Calculated properties

Task: estimate the RPBE result for an adsorbed Mo monomer on a pseudomorphic Co double layer on Cu(111) (remark: the same calculation in r2SCAN+rVV10 missed its lab check on metal adatoms; the added element's arrangement is assumed).
Answer: energy change on adsorbing an isolated atom on the surface (negative if bound) -3.522 eV